Calculated properties

monoclinic In<sub>6</sub>NP<sub>3</sub>As<sub>2</sub> [Cm] | PET-MAD-S 1.6 (machine-learned potential) | shear modulus (Hill average): 30.14 GPa | Young's modulus (Hill average): 78.73 GPa | Poisson's ratio (Hill average): 0.306 | Vickers hardness (empirical estimate): 4.551 GPa
NbSn2PtTe8 [P2/m] | r2SCAN+D3(BJ) | formation energy: -0.25 eV/atom
orthorhombic WCa<sub>2</sub>SrN<sub>4</sub> [Pmn2<sub>1</sub>], K<sub>Sr</sub> center, on 1 of 4 sublattice sites | r²SCAN | net spin moment of the cell: 1 μB | largest spin moment on one atom: 0.169 μB
orthorhombic Ga<sub>4</sub>CuNi [Fmmm] | r²SCAN (remark: doubtful: the k-mesh, or the interpolation on it, may be too coarse) | lattice constant a: 8.327 Å | lattice constant b: 8.396 Å | lattice constant c: 10.02 Å
tetragonal Nb<sub>2</sub>TaZr [P4/mmm], Zr<sub>Ta</sub><sup>0</sup> center, supercell size: 32 atoms | r²SCAN | density of states within about 0.4 eV of the Fermi level: 1.399 states/eV per atom
Sc2HfN2 [R-3m], Y substituting for Sc, 1 in 14 | r²SCAN | lattice constant a: 3.225 Å | lattice constant c: 23.90 Å | mean distance from the doped site to its 3 nearest neighbours: 2.357 Å | change in volume per atom: 1.282 %
(100)-oriented tetragonal InZn<sub>2</sub>AuLa surface [I-4m2], 8.7 Å thick layer | GGA-PBEsol (remark: doubtful) | density of states within about 0.2 eV of the Fermi level: 0.508 states/eV per atom
(10-10)-oriented hexagonal AlGa<sub>3</sub>Ag surface [P6<sub>3</sub>mc], 5.1 Å thick layer | WC (remark: doubtful: it includes the strain energy of another functional's geometry) | surface energy: 0.74 J/m2
tetragonal AgAuZr<sub>2</sub> [P4/mmm] | OFR2 | density of states within about 0.2 eV of the Fermi level: 1.132 states/eV per atom | mean Fermi velocity: 4.350 10⁵ m/s
rhombohedral Rh<sub>4</sub>YMgSb<sub>2</sub> [R-3m] | MACE-MPA-0 (machine-learned potential) | bulk modulus: 122 GPa
monoclinic SnIn<sub>4</sub>O<sub>8</sub> [C2/m], V<sub>In</sub><sup>0</sup> center (4-fold site), supercell size: 26 atoms | r²SCAN | net spin moment of the cell: 3 μB
ScAgCuIn [F-43m], (110) surface, 13.8 Å film | HSE12 | calculated band gap: 0.00 eV
InZnZr<sub>2</sub>, thin film exposing the (100) face, ~11 Å slab cut parallel to {110} of the tetragonal parent structure, with Sn occupying the outermost In sites | r²SCAN | density of states within about 0.2 eV of the Fermi level: 0.770 states/eV per atom
rhombohedral zirconium ditelluride [R-3m], isolated sheet, 1L | r2SCAN+D3(BJ)-ATM+SOC | density of states within about 0.2 eV of the Fermi level: 0.261 states/eV per atom
(11-20)-oriented trigonal ordered AlAs<sub>0.25</sub>Sb<sub>0.75</sub> surface [P3m1], 4.3 Å thick layer | HSEsol | calculated band gap: 2.21 eV
tetragonal BiUTe [P4/nmm], V<sub>U</sub><sup>0</sup> center, supercell size: 24 atoms | HSE | net spin moment of the cell: 17.58 μB | largest spin moment on one atom: 2.658 μB